Calculated properties

Within r2SCAN+rVV10//rev-vdW-DF2, Hf(cyclo[C(CH2)CHCHCHCH]) adsorbed on Hf/N-terminated HfN(100) (remark: the same calculation in rev-vdW-DF2 missed its lab check) is found to have a ΔEf (vs. Hf(s), CH₄(g), H₂(g)) of 6.21 eV.
Within DD-PBE0 on HSE06 geometries, Cl_Si in diamond cubic Si (charge 0, spin 1/2, about C1 symmetry, nucleus: Si with 3 Si at 2.31 Å, 4.35 Å from the atom with the most spin) (remark: may be spin-contaminated; rough, as it's sensitive to the k-mesh; the isotropic part lacks core polarization) is found to have a Si-29 contact hyperfine constant of 58.6 MHz and a ²⁹Si anisotropic hyperfine parameter b (with A∥ = a + 2b) of 28.7 MHz.
The reaction Ge-O + CH3OH → Ge-OCH3 + H-O of one molecule with one Ge-O bond in amorphous GeO2 (at one 1.74 Å bond picked as typical, with the attacked Ge bonded to 4 O, and the leaving O to 2 Ge at an angle of 126° to the bond) was studied in r2SCAN+rVV10 (remark: barely checked against measurements; a learned potential made the glass; probably about 0.2 eV too low, to judge by coupled cluster on molecules; the highest of 2 saddles), where its energy of the activated complex relative to the free gas and the bare glass equals 0.79 eV.
Within r²SCAN, an O atom (bonded to 1 In, 1 Ga and 1 Zn; to 2 In, 1 Ga and 1 Zn without the defect; 3.28 Å from the defect) at an O vacancy with one H 3.3 Å away (charge -1; as H on metal; the missing O was bonded to 2 In and 2 Zn; the metals nearest to the vacant site are In at 1.6 Å, Zn at 1.8 Å, Zn at 2.0 Å, Zn at 2.3 Å and Zn at 3.6 Å) in amorphous mixed oxide of indium, gallium and zinc in the atomic proportions 5:1:6 (remark: such values missed their lab check; a learned potential made the glass; it may ionize in a larger cell; metals trap two of the electrons, and in HSE06 such forms are almost never as stable as charge +1) is found to have a ¹⁷O quadrupole coupling constant (C_Q) of 4.17 MHz and a quadrupolar asymmetry parameter ηQ of 0.21.
cadmium-doped wurtzite ZnO (8.33% of cation sites) ((0001) film, in-plane biaxial strain 0%, a single quasi-random Zn₄₄Cd₄O₄₈ configuration) was studied in r2SCAN+rVV10 (remark: this method missed its lab check), where its electronic dielectric constant in the basal plane equals 4.59 and its extraordinary component of the high-frequency dielectric tensor, E ∥ c equals 4.64.
A Si atom (in Cl5Si2; bonded to 2 Cl and Si, and to O of the surface) of the adsorbed product of the step O-H* + Si2Cl6 → O-Si(SiCl3)Cl2* + HCl (SiCl3 = trichlorosilyl) on dimer-reconstructed Si₀.₅Ge₀.₅(100) bearing OH on Si and H on Ge in all dimers, in an alternating left-right pattern along the row (0.82 nm⁻² coverage) was studied in HSE06 ΔSCF on r2SCAN+rVV10 geometries (remark: its lab check passed, but had no case like this; one random arrangement of the alloy; the product may have lower forms), where its Si 2p3/2 binding energy (referenced to the vacuum level of the adsorbate-free surface, calibrated to one measured line) equals 107.45 eV and its Si 2p3/2 CLS relative to the substrate component equals 3.71 eV.
Within r2SCAN+rVV10, polar orthorhombic (Pca21) HfO2 with Er on 6.25% of the cation sites and compensating vacancies on 1.56% of the O sites (clamped to the polar phase's (001) plane at 0% biaxial strain, in its own lowest orientation, one quasi-random Hf30Er2O63 cell) is found to have an effective coordination number of erbium of 6.4, a d_mean(Er), bond length of 2.245 Å, an effective coordination number of hafnium of 6.7, a d_mean(Hf), bond length of 2.129 Å, an effective coordination number of oxygen of 3.4 and a d_mean(O), bond length of 2.133 Å.
O-deficient site (V_O) with 2 H added, close to the a-HfO₂/a-SiO₂ interface (at a depth of 0.8 Å in amorphous SiO₂ from interface 1) was studied in HISS (remark: one site in one model; shallow levels aren't counted; the passivant doesn't stay bonded at the defect), where its thermodynamically stable charge state with EF at the valence band maximum of amorphous HfO₂ equals 4 e and its defect charge state with the Fermi level at the conduction band edge of amorphous HfO₂ equals 0.00 e.
gaseous SiH2(NEt2)2 (name: bis(diethylamino)silane (BDEAS)) was studied in binary-encounter-Bethe (BEB) theory on Hartree-Fock orbitals with an ωB97M-V threshold (remark: this method missed its lab check), where its peak electron-impact total ionization cross section (TICS) equals 29.1 Å².
Within RPBE, Co solute atom at a CSL interface of Mo(110) and Ru(0001) (solute coverage 1 atom per 1.05 nm², 15:16 coincidence cell, 24.7° rotation, Ru strained 3% and 0.9%) (remark: the same calculation in r2SCAN missed its lab check; an idealized interface, with no sites tried inside the Ru) is found to have a Rice-Wang ΔW_sep per solute, solute retained on the cleaved Ru surface (< 0 embrittling) of 0.61 eV.
Within r2SCAN on HSE06 geometries, the Sr_Hf-Ta_Hf complex in monoclinic HfO₂ in P2₁/c (charge 0, spin 1/2, about C1 symmetry, nucleus: Hf with 7 O at 2.03 to 2.23 Å, 3.09 Å from the atom with the most spin) (remark: the isotropic part lacks core polarization) is found to have a ¹⁷⁷Hf isotropic hyperfine parameter a_iso of -7.65 MHz and a ¹⁷⁷Hf dipolar HFC A_dip (A∥ = A_iso + 2A_dip) of -0.36 MHz.
GaP (F-43m) with C on 6.25% of the P sites (1.5×10²¹ cm⁻³) (periodic array of neutral dopants, at the undoped r2SCAN lattice, no spin-orbit coupling) was studied in LAK on r2SCAN geometries (remark: not checked against measurements), where its εv − εF for the undoped host with a jellium background at matched hole concentration equals 0.321 eV.
Within B3LYP-D4/C-PCM with no outer waters, [TeO₂(HO₂)₂(OH)₂]²⁻ dissolved in water (octahedral, singlet, ligand bound by 2 O, protonated at O ×2; ligand, in any protonation state: peroxide) is found to have a bond length r(O-H) at the H bearing the most positive charge of 0.973 Å, a zero-point energy of 169.9 kJ mol⁻¹ and a coordination number of the Te center of 6.
gaseous IrCp(thf) (name: (cyclopentadienyl)(tetrahydrofuran)iridium) was studied in binary-encounter-Bethe (BEB) theory on G0W0 levels//ωB97X-D3(BJ) (remark: not checked against measurements; a ground state's spin is unsure), where its electron-impact TICS at 8 eV equals 1.80 Å², its electron-impact TICS at 10 eV equals 4.08 Å², its electron-impact TICS at 12 eV equals 6.41 Å², its electron-impact TICS at 15 eV equals 10.5 Å², its electron-impact TICS at 20 eV equals 17.7 Å² and its electron-impact TICS at 30 eV equals 27.7 Å².
Ag on Ni's site in Ni2Al3 in P-3m1 (rich limits set by the pure elements or spontaneous vacancies, ignoring other compounds) was studied in RPBE on r2SCAN geometries (remark: not checked against measurements), where its heat of solution of bulk silver at the Ni-rich limit equals 1.68 eV and its heat of solution of bulk silver at the Al-rich limit equals 0.19 eV.
Within r2SCAN+rVV10, the reaction O-Zr(NMe2)3* + H2O → O-Zr(NMe2)2(OH)* + HNMe2 (co-reactant's ligand exchange; following O-H* + Zr(NMe2)4 → O-Zr(NMe2)3* + HNMe2; the grafted Zr is bonded to two O and one OH of the surface) on amorphous Ta2O5 with 4.7 OH per nm² (1.27 nm² cell) (remark: one patch of a glass that a learned potential made; the reference surface relaxed to a lower form; the starting fragment isn't quite the equation's) is found to have a transition-state Bader charge of the reacting Zr atom of 2.57 e, a transition-state Bader charge of the reacting N atom of -1.22 e, a transition-state Bader charge of the reacting O atom of -1.23 e and a transition-state Bader charge of the reacting H atom of 0.60 e.